## GeY in I4_1/amd
r²SCAN results
ΔEf: -0.97 eV per atom

## AgIn2 in Fm-3m, neutral point defect v_In, periodic cell with 24 atoms
optB88-vdW results
density of states within about 0.4 eV of the Fermi energy: 0.392 states/eV per atom

## Al2AsB2N3(010) slab in Cm, 5.3 Å thick
optB88-vdW results
remark: doubtful: it includes the strain energy of another functional's geometry
surface energy: 1.24 J m-2

## ScIn2GaO6 in R3
SevenNet-0 (machine-learned potential) results
elastic stiffness coefficient c44: 57.41 GPa
ν_VRH: 0.339
isotropic aggregate VP: 6.332 km s⁻¹
speed of sound (shear waves, polycrystal): 3.129 km s⁻¹
Debye temperature from elastic wave velocities: 455.0 K

## InGa2Al3Sb4P2 in P1
mBJ results
conduction-band effective mass: 0.13 m0

## Ca2Mg2SiGe in Imma
SevenNet-0 (machine-learned potential) results
ΔEf: -0.50 eV per atom

## BiIn2Pd8 in P4/mmm, neutral point defect v_In, periodic cell with 33 atoms
r²SCAN results
average outward displacement of the defect's nearest neighbors: -0.033 Å
maximum atomic displacement in the host lattice: 0.071 Å

## Ir2SnSr2 in C2/c
PET-OMAD-S (machine-learned potential) results
ΔEf: -0.45 eV per atom